First-principles data

Calculations on Cr₃C₂ in #127 (in the Cr₃B₂ lattice) with TM yield a density of electronic states g(E) within roughly 0.2 eV on either side of the Fermi level of 0.973 states/eV per atom.